Simulation summary

SbS [P6<sub>3</sub>mc, hexagonal] was studied in LDA, where its structural energy difference relative to the P-3m1 form equals 390.5 meV atom⁻¹.

Pb<sub>2</sub>AuPt [R-3m, rhombohedral] was studied in WC (remark: doubtful: it includes the strain energy of another functional's geometry), where its structural energy difference relative to the P-3m1 form equals 128.6 meV atom⁻¹.

Within HSE06, CdI2-type nickel dioxide (C2/m starting geometry) (remark: doubtful: it includes the strain energy of another functional's geometry) is found to have a structural energy difference relative to the P-3m1 form of 0.03 meV atom⁻¹.

Sc<sub>2</sub>CI<sub>2</sub> [R-3m, rhombohedral] (R-3m starting geometry) was studied in SevenNet-l3i5+D3(BJ) (machine-learned potential), where its structural energy difference relative to the P-3m1 form equals -1.21 meV atom⁻¹.

Nb<sub>2</sub>CSe<sub>2</sub> [R-3m, rhombohedral] (C2/m starting geometry) was studied in RPA@r2SCAN, where its structural energy difference relative to the P-3m1 form equals 2.68 meV atom⁻¹.

Within r2SCAN+rVV10, GaCoMoC [P-6m2, hexagonal] is found to have a structural energy difference relative to the P-3m1 form of 17.95 meV atom⁻¹.

Within WC, Al<sub>2</sub>AuPd [Fm-3m, cubic] (remark: doubtful: it includes the strain energy of another functional's geometry) is found to have a structural energy difference relative to the P-3m1 form of -92.27 meV atom⁻¹.

Within MS-B86bl, B3 magnesium telluride (remark: doubtful: it includes the strain energy of another functional's geometry) is found to have a structural energy difference relative to the P-3m1 form of -60.83 meV atom⁻¹.